Calculated properties

the reaction Rh(acac)(CO)2(g) + 3 (CH3)2NNH2(g) → Rh(s) + 3 CH3NCH2(g) + 3 HCN(g) + 4 CO(g) + 13/2 H2(g) (acac: acetylacetonate) was studied in ωB97M-V with measured sublimation enthalpies (remark: this method missed its lab check), where its ΔHr at 298 K equals 6.48 eV.
Within r2SCAN, an oxygen–oxygen defect pair (O_i–O_i) in m-hafnium oxide (charge -2, atom: O with 3 Hf at 2.06 to 2.28 Å and 4 O at 2.39 to 2.61 Å, 2.4 Å from the defect) is found to have a QTAIM atomic charge of O in the ground state of -1.29 e and a Δq_Bader(O) relative to the pristine bulk of 0.00 e.
The reaction N-H* + SiH3(NiPr2) → N-SiH3* + HNiPr2 (SiH3(NiPr2) = (diisopropylamino)silane) on amorphous Si3N4 film surface with NH2 and NH site densities of 4.3 and 4.3 nm⁻², respectively (A = 1.16 nm² per cell) was studied in ωB97M-V//r2SCAN+rVV10 (remark: not checked against measurements; its edge-sharing tetrahedra may be unusually reactive; one patch of a glass that a learned potential made; the slab has a lower form), where its final-state energy with products adsorbed, relative to reactants at infinite separation equals -0.99 eV, its ΔE, separated reactants → separated products equals -0.51 eV and its desorption energy of the gaseous by-product equals 0.48 eV.
Within harmonic transition-state theory on RPBE//rev-vdW-DF2, the surface reaction CH3N(C)CH2_ads → CH3NC_ads + CH2_ads over Ir(111) (remark: the barrier may be too low, as DFT didn't follow the whole path) is found to have a 200 °C forward rate constant, log10(k/s⁻¹) of 6.7, a 300 °C forward rate constant, log10(k/s⁻¹) of 8.0, a 400 °C forward rate constant, log10(k/s⁻¹) of 8.9 and a base-10 logarithm of the per-site reverse rate constant in s⁻¹ at 300 °C and unit coverages of 1.0.
An H atom (neighbours Ga at 1.62 Å (which has 4 O), Ga at 2.13 Å (3 O); nearest O at 2.60 and 2.74 Å) at an O vacancy holding one H (charge 0; as H on metal; the missing O was bonded to 3 Ga; nearest metals Ga at 1.8 Å, Ga at 2.0 Å, Ga at 2.2 Å, Ga at 3.2 Å and Ga at 3.3 Å) in Ga2O3 (amorphous) was studied in r2SCAN (remark: not checked against measurements; a learned potential made the glass; this form is never the stable one in HSE06), where its Fermi contact term of the ¹H hyperfine interaction equals 41.1 MHz, its principal hyperfine parameter Aii of ¹H (smallest in magnitude) equals 31.5 MHz, its principal value of A(¹H) with the second-largest magnitude equals 33.3 MHz and its ¹H hyperfine interaction along the principal axis of strongest coupling equals 58.4 MHz.
Within LDA on rescaled PBEsol geometries, the (430) surface of Cu (Fm-3m) (unreconstructed, vicinal to (110)) (remark: not checked against measurements) is found to have an E_surf of 2.1 J/m2. When Cu (Fm-3m) is measured, the mean surface energy is 1.725 J/m² (crystal-vapor).
Within LAK on r2SCAN geometries, an O atom (bonded to 2 In and 2 Zn; 3.11 Å from the defect) at an O vacancy (charge 0; the missing O was bonded to 3 In and 1 Zn; nearest metals In at 1.7 Å, In at 2.1 Å, Zn at 2.4 Å, In at 2.7 Å and Zn at 3.1 Å) in amorphous mixed oxide of indium, gallium and zinc in the atomic proportions 4:2:3 (remark: such values missed their lab check; a learned potential made the glass; it may ionize in a larger cell) is found to have a NQCC C_Q for ¹⁷O of 2.22 MHz.
the reaction [CH3][N]1[Si]2[N]([CH3])[C]12[CH3]* → cyclo[C(CH3)N(CH3)SiN(CH3)]* on Ru(10-11) was studied in harmonic transition-state theory on rev-vdW-DF2 (remark: this method missed its lab check on barriers; the barrier may be far too high, as the path may not begin at the reactant's lowest pose; further bonds break past the saddle), where its log10 kr (s⁻¹) for the reverse reaction at 300 °C equals 8.4.
Within r2SCAN+rVV10, GaN(0001) with every outermost Ga singly capped (OH:H2O = 3:1), after adsorptive uptake of 1.0 HCl nm⁻² (surface area of 1.05 nm² per cell) (remark: the polar slab has an unscreened field; the starting surface has a lower form) is found to have a ⟨q_Bader⟩, added H, CN_O = 1 of 0.63 e and a mean H-O bond length for added H bonded to 1 O of 0.986 Å.
Within r2SCAN, an ordered alloy with Ge substituting for 1 of 8 Al atoms in aluminum nitride (P6_3mc, hexagonal) (wurtzite, charge-neutral Al7GeN8 supercell, space group P3m1, (10-10)[-12-10] shear, other stress components relaxed) (remark: run without spin, though a magnetic state lies lower at the highest stress) is found to have a volume strain εV under 17.5% applied shear strain of -1.5 %, a volume strain εV under 21% applied shear strain of -2.1 %, a volume strain εV under 24.5% applied shear strain of -3.0 % and a volume strain εV under 28% applied shear strain of -4.1 %.
Within r2SCAN+rVV10, an Ag_4 cluster adsorbed on the α-cristobalite SiO2(101) surface at a coverage of 4.9 single silanols/nm² (energetically preferred 3D or upright adsorption geometry) is found to have a shortest Ag-Ag bond length in the cluster of 2.57 Å, a d_min to surface O of 2.31 Å, a cluster charge by Bader (QTAIM) partitioning of 0.12 e, a μ_spin(cluster), Hirshfeld of 0.0 μB and a binding energy of the cluster to the surface, relative to the free cluster in the same frozen geometry (positive if bound) of 1.34 eV.
Bis(cyclopentadienyl)dimethylhafnium adsorbed on a full inhibitor layer of acetic acid (bound by AcOH → C2H3O2* + ½ H2; 7.4 per nm²) on clean tungsten (110) surface (A = 1.48 nm² per cell) was studied in r2SCAN+rVV10, where its closest-contact distance r_min from adsorbate H to inhibitor H equals 2.07 Å, its height of the precursor Hf atom above the topmost heavy atom of the undisturbed layer equals 4.2 Å and its Bader charge of the adsorbate equals 0.00 e.